At the BLYP level, PdPtNi$_6$ (#187) (spins ferromagnetic) (remark: doubtful: it includes the strain energy of another functional's geometry) shows a heat of formation of 0.07 eV/atom.

According to LDA, AgCuIn (#187) (remark: doubtful: it includes the strain energy of another functional's geometry) has a heat of formation of 0.07 eV/atom.

At the RPA@r2SCAN level, TaW$_7$ (#123) shows a heat of formation of -0.05 eV/atom.

At the r²SCAN level, antifluorite Be$_2$Si shows a heat of formation of 0.25 eV/atom.

According to HSE06, Nb2Pd3Ag (P4mm) (remark: doubtful: it includes the strain energy of another functional's geometry) has a heat of formation of -0.27 eV/atom.

According to r2SCAN+D3(BJ), Hf$_3$TaS$_2$Se$_4$Te$_2$ (#156) has a heat of formation of -1.17 eV/atom.

At the HSE06 level, Ge2PtRuSi2 (R-3m) (remark: doubtful: it includes the strain energy of another functional's geometry) shows a heat of formation of -0.32 eV/atom.

At the LDA level, Ta$_7$Pt$_6$ (#166) (remark: doubtful: it includes the strain energy of another functional's geometry) shows a heat of formation of -0.49 eV/atom.